When AgAlTe2 in I-42d is calculated with r²SCAN, the formation energy is -0.44 eV per atom. We ran LDA on CaSe3 in Aea2 and found that its formation energy is -0.92 eV per atom. We ran HSE on the calcium hafnium vanadium antimonide Ca2HfVSb4 in No. 10 and found that its formation energy is -0.73 eV per atom. We ran HSE on the scandium tungsten oxide Sc3WO in No. 221 (remark: doubtful: it includes the strain energy of another functional's geometry) and found that its formation energy is -1.04 eV per atom.